Computed values

r²SCAN+rVV10 gives polar orthorhombic (Pca21) ZrO2 with Sc on 6.25% of the cation sites and Nb on 6.25% of the cation sites (fully relaxed, one Zr28Sc2Nb2O64 special quasirandom structure (SQS), single-domain, x_1 along the long axis and x_3 along P, with P referenced to fluorite) a clamped-ion piezoelectric coefficient e33 of 0.66 C m⁻², an e33^int of -2.33 C m⁻² and a clamped-ion elastic constant C33 of 424 GPa.
r²SCAN+rVV10 predicts that (Mg, Hf)-codoped wurtzite AlN (12.5% and 12.5% of cation sites, respectively) with alternating doped and undoped basal planes (relaxed lattice, Al36Mg6Hf6N48 simulation cell, single ferroelectric domain) has a clamped-ion piezoelectric coefficient e33 of -0.48 C m⁻², an e33^int of 2.24 C m⁻² and a clamped-ion elastic constant C33 of 418 GPa.
r²SCAN+rVV10 gives wurtzite-phase AlN (biaxially strained (+2%) (0001) film, monodomain state) a clamped-ion piezoelectric coefficient e33 of -0.33 C m⁻², an e33^int of 2.22 C m⁻² and a clamped-ion elastic constant C33 of 433 GPa.
r²SCAN+rVV10 predicts that polar orthorhombic Hf0.5Zr0.5O2 (space group 29) with a cation-site Ge fraction of 6.25% (film orientation (111), biaxial strain 0%, alloy model: one Hf15Zr15Ge2O64 SQS, domain state: single, tensor axes: 1 = long axis, 3 = P direction from the fluorite reference) has a clamped-ion piezoelectric coefficient e33 of 0.58 C m⁻², an e33^int of -2.43 C m⁻² and a clamped-ion elastic constant C33 of 447 GPa.
r²SCAN+rVV10 gives polar orthorhombic (Pca21) Hf0.5Zr0.5O2 with Gd on 3.12% of the cation sites and F on 1.56% of the anion sites (fully relaxed, one Zr16Hf15GdO63F special quasirandom structure (SQS), single-domain, x_1 along the long axis and x_3 along P, with P referenced to fluorite) a clamped-ion piezoelectric coefficient e33 of 0.62 C m⁻², an e33^int of -2.16 C m⁻² and a clamped-ion elastic constant C33 of 431 GPa.
r²SCAN+rVV10 predicts that polar orthorhombic HfO2 (space group 29) with a cation-site Sn fraction of 6.25% (film orientation (001), biaxial strain +2%, alloy model: one Hf30Sn2O64 SQS, domain state: single, tensor axes: 1 = long axis, 3 = P direction from the fluorite reference) has a clamped-ion piezoelectric coefficient e33 of 0.55 C m⁻², an e33^int of -2.90 C m⁻² and a clamped-ion elastic constant C33 of 435 GPa.
r²SCAN+rVV10 predicts that Al0.75Sc0.25N (wurtzite), Zr content 6.25% of cation sites, compensating cation vacancies 2.08% of cation sites ((0001) film, +1% epitaxial strain, one Al32Sc12Zr3N48 SQS supercell, single-domain state) has a clamped-ion piezoelectric coefficient e33 of -0.36 C m⁻², an e33^int of 3.29 C m⁻² and a clamped-ion elastic constant C33 of 362 GPa.
r²SCAN+rVV10 predicts that polar orthorhombic (Pca21) HfO2 with Y on 12.5% of the cation sites and F on 6.25% of the anion sites (fully relaxed, one Hf28Y4O60F4 special quasirandom structure (SQS), single-domain, x_1 along the long axis and x_3 along P, with P referenced to fluorite) has a clamped-ion piezoelectric coefficient e33 of 0.54 C m⁻², an e33^int of -1.70 C m⁻² and a clamped-ion elastic constant C33 of 428 GPa.
r²SCAN+rVV10 predicts that Lu-doped wurtzite GaN with Lu on 8.33% of cation sites ((0001) film, -3% epitaxial strain, one Ga44Lu4N48 SQS supercell, single-domain state) has a clamped-ion piezoelectric coefficient e33 of -0.99 C m⁻², an e33^int of 1.49 C m⁻² and a clamped-ion elastic constant C33 of 481 GPa.
r²SCAN+rVV10 predicts that gadolinium-doped HfO2 in the polar Pca2_1 phase, Gd on 6.25% of cation sites with compensating V_O on 1.56% of O sites (film orientation (111), biaxial strain 0%, alloy model: one Hf30Gd2O63 SQS, domain state: single, tensor axes: 1 = long axis, 3 = P direction from the fluorite reference) has a clamped-ion piezoelectric coefficient e33 of 0.58 C m⁻², an e33^int of -1.95 C m⁻² and a clamped-ion elastic constant C33 of 441 GPa.
r²SCAN+rVV10 predicts that magnesium-doped Hf0.5Zr0.5O2 in the polar Pca2_1 phase, Mg on 3.12% of cation sites with compensating V_O on 1.56% of O sites (film orientation (111), biaxial strain -2%, alloy model: one Zr16Hf15MgO63 SQS, domain state: single, tensor axes: 1 = long axis, 3 = P direction from the fluorite reference) has a clamped-ion piezoelectric coefficient e33 of 0.60 C m⁻², an e33^int of -2.40 C m⁻² and a clamped-ion elastic constant C33 of 454 GPa.
r²SCAN+rVV10 gives Y-doped wurtzite AlN with Y on 16.7% of cation sites ((0001) film, 0% epitaxial strain, one Al40Y8N48 SQS supercell, single-domain state) a clamped-ion piezoelectric coefficient e33 of -0.50 C m⁻², an e33^int of 2.29 C m⁻² and a clamped-ion elastic constant C33 of 408 GPa.
r²SCAN+rVV10 predicts that calcium-doped ZrO2 in the polar Pca2_1 phase, Ca on 3.12% of cation sites with compensating V_O on 1.56% of O sites (film orientation (001), biaxial strain -1%, alloy model: one Zr31CaO63 SQS, domain state: single, tensor axes: 1 = long axis, 3 = P direction from the fluorite reference) has a clamped-ion piezoelectric coefficient e33 of 0.63 C m⁻², an e33^int of -1.83 C m⁻² and a clamped-ion elastic constant C33 of 423 GPa.
r²SCAN+rVV10 gives wurtzite GaN alloyed with Zn and Zr at 8.33% and 8.33% of the cation sites, respectively ((0001) film, -2% epitaxial strain, one Ga40Zn4Zr4N48 SQS supercell, single-domain state) a clamped-ion piezoelectric coefficient e33 of -1.01 C m⁻², an e33^int of 1.86 C m⁻² and a clamped-ion elastic constant C33 of 459 GPa.
r²SCAN+rVV10 predicts that calcium-doped HfO2 in the polar Pca2_1 phase, Ca on 6.25% of cation sites with compensating V_O on 3.12% of O sites (film orientation (001), biaxial strain -2%, alloy model: one Hf30Ca2O62 SQS, domain state: single, tensor axes: 1 = long axis, 3 = P direction from the fluorite reference) has a clamped-ion piezoelectric coefficient e33 of 0.57 C m⁻², an e33^int of -1.28 C m⁻² and a clamped-ion elastic constant C33 of 453 GPa.
r²SCAN+rVV10 predicts that Sb-doped wurtzite AlN with Sb on 33.3% of cation sites (unstressed single-domain crystal, disorder represented by a single Al32Sb16N48 quasirandom cell) (remark: the gap is narrow, which makes responses unsure; functionals disagree widely) has a clamped-ion piezoelectric coefficient e33 of -0.64 C m⁻² and an e33^int of 1.52 C m⁻².
r²SCAN+rVV10 gives S-doped wurtzite Zn0.67Mg0.33O (2.08% anion substitution) (unstressed single-domain crystal, disorder represented by a single Zn32Mg16O47S quasirandom cell) a clamped-ion piezoelectric coefficient e33 of -0.48 C m⁻², an e33^int of 1.94 C m⁻² and a clamped-ion elastic constant C33 of 290 GPa.
r²SCAN+rVV10 gives La-doped wurtzite Al0.67Sc0.33N with La on 4.17% of cation sites (unstressed single-domain crystal, disorder represented by a single Al30Sc16La2N48 quasirandom cell) a clamped-ion piezoelectric coefficient e33 of -0.53 C m⁻², an e33^int of 3.01 C m⁻² and a clamped-ion elastic constant C33 of 355 GPa.
r²SCAN+rVV10 predicts that Sc-doped wurtzite GaN with Sc on 50% of cation sites (unstressed single-domain crystal, disorder represented by a single Ga24Sc24N48 quasirandom cell) has a clamped-ion piezoelectric coefficient e33 of -0.77 C m⁻², an e33^int of 3.53 C m⁻² and a clamped-ion elastic constant C33 of 315 GPa.
r²SCAN+rVV10 predicts that ytterbium-doped HfO2 in the polar Pca2_1 phase, Yb on 12.5% of cation sites with compensating V_O on 3.12% of O sites (fully relaxed, one Hf28Yb4O62 special quasirandom structure (SQS), single-domain, x_1 along the long axis and x_3 along P, with P referenced to fluorite) has a clamped-ion piezoelectric coefficient e33 of 0.50 C m⁻², an e33^int of -1.16 C m⁻² and a clamped-ion elastic constant C33 of 438 GPa.
r²SCAN+rVV10 gives barium-doped Hf0.5Zr0.5O2 in the polar Pca2_1 phase, Ba on 3.12% of cation sites with compensating V_O on 1.56% of O sites (film orientation (111), biaxial strain -2%, alloy model: one Zr16Hf15BaO63 SQS, domain state: single, tensor axes: 1 = long axis, 3 = P direction from the fluorite reference) a clamped-ion piezoelectric coefficient e33 of 0.59 C m⁻², an e33^int of -2.72 C m⁻² and a clamped-ion elastic constant C33 of 444 GPa.
r²SCAN+rVV10 gives polar orthorhombic (Pca21) HfO2 with Te on 6.25% of the cation sites (stress-free, one quasi-random Hf30Te2O64 cell, single domain, axis 1 the long one and 3 along the polarization as counted from fluorite) a clamped-ion piezoelectric coefficient e33 of 0.63 C m⁻², an e33^int of -1.68 C m⁻² and a clamped-ion elastic constant C33 of 442 GPa.
r²SCAN+rVV10 predicts that polar orthorhombic (Pca21) Hf0.5Zr0.5O2 with Sc on 3.12% of the cation sites and P on 3.12% of the cation sites (fully relaxed, one Hf15Zr15ScPO64 special quasirandom structure (SQS), single-domain, x_1 along the long axis and x_3 along P, with P referenced to fluorite) has a clamped-ion piezoelectric coefficient e33 of 0.58 C m⁻², an e33^int of -1.95 C m⁻² and a clamped-ion elastic constant C33 of 434 GPa.
r²SCAN+rVV10 gives wurtzite AlN with Sc on 25% of the cation sites ((0001) film at -3% biaxial strain, one quasi-random Al36Sc12N48 cell, single domain) a clamped-ion piezoelectric coefficient e33 of -0.69 C m⁻², an e33^int of 2.07 C m⁻² and a clamped-ion elastic constant C33 of 440 GPa.